DFT results

MnFe3Pt12 (space group Im-3m, cubic)
functional: GGA-PBEsol
remark: not the ground state
lowest optical phonon frequency at Γ (imaginary shown as negative): 65.27 1/cm

Zn2V3MnO8 (space group R-3m)
functional: MACE-MPA-0 (machine-learned potential)
lowest optical phonon frequency at Γ (imaginary shown as negative): -211.3 1/cm

RbVN2 (space group Fd-3m)
functional: SG4
lowest optical phonon frequency at Γ (imaginary shown as negative): -93.39 1/cm
extraordinary minus ordinary refractive index: 0.000

Hf4N3 (space group C2/m)
functional: HSE
lowest optical phonon frequency at Γ (imaginary shown as negative): 120.0 1/cm

Fe7Mn3PdNi3 (space group P4mm)
functional: PET-OMat-S (machine-learned potential)
lowest optical phonon frequency at Γ (imaginary shown as negative): 49.52 1/cm

HgMgS2 (space group R3m, rhombohedral)
functional: PET-OMat-S (machine-learned potential)
lowest optical phonon frequency at Γ (imaginary shown as negative): 45.56 1/cm

C14H24N2NiO15P4 (space group C2/c, monoclinic), under an applied pressure of 0.5 GPa
functional: r2SCAN+rVV10
lowest optical phonon frequency at Γ (imaginary shown as negative): 48.39 1/cm

BaHfSb2O8 (space group C2/m, monoclinic)
functional: MACE-MPA-0 (machine-learned potential)
lowest optical phonon frequency at Γ (imaginary shown as negative): -40.67 1/cm